perovskite CaTiO3 with 1 Na for Ca and 1 Nb for Ti in 8 formula units, one quasi-random cell, stress-free, space group P1, pseudocubic axes a ≤ b ≤ c, single domain at 0 K and fixed strain by PBEsol (remark: the same calculation in r2SCAN+rVV10 missed its lab check; the perovskite cell's tilts and polarity may come from its cation order; the cell is polar, so this may be a frozen ferroelectric's response; r2SCAN+rVV10 overestimates undoped CaTiO3's permittivity) → average total (electronic + ionic) dielectric constant 214, static dielectric tensor component ε_aa 186, b-axis static dielectric constant 373, static permittivity parallel to the c axis 83.9
formation of SiH₃* and H* from SiH₄* on the Ni/Si-terminated NiSi(111) slab with Cl preadsorbed at an areal density of 6.9 nm⁻², slab cell with a surface area of 1.16 nm² by rev-vdW-DF2 (remark: this method missed its lab check on clean surfaces' barriers; any barrier to entering the layer is left out) → saddle-point energy with respect to the gaseous reactant 0.09 eV
Si-O bond breaking by OH⁻(aq) in SiO₂ modeled as a Si(OH)F₂-OSiH₃ cluster, no further explicit waters, etchant at 1 mol/L, associative path by LC-ωPBE-D3(BJ)/SMD//B3LYP-D4 (remark: this method missed its lab check; with so few waters the separated reactants lie too high, so the etchant seems too reactive) → complexation free energy at 25 °C (reactant complex minus separated reactants) -83.0 kJ mol⁻¹, G(TS1) − G(separated reactants) for Si–O bond formation with H transfer at 25 °C -8.4 kJ mol⁻¹, ΔG(INT) vs. separated reactants (adduct, 25 °C) -111.0 kJ mol⁻¹, ΔG‡(TS2) with respect to the separated reactants for Si–O bond scission at 25 °C -37.5 kJ mol⁻¹, product-complex free energy at 25 °C, referenced to the free reactants -73.1 kJ mol⁻¹
a-GeSe₂, reaction Ge-Se + NH3 → Ge-NH2 + H-Se of one molecule with one Ge-Se bond, at one 2.4 Å bond picked for a low product, with the attacked Ge bonded to 4 Se, and the leaving Se to 1 Se and 1 Ge at an angle of 108° to the bond by PBE0-D3(BJ) on r²SCAN+rVV10 geometries (remark: a learned potential made the glass) → theoretical E_g(Γ) before the molecule arrives 2.25 eV, theoretical supercell band gap at Γ with the unreacted molecule nearby 2.24 eV, theoretical Γ-point band gap of the product supercell 2.25 eV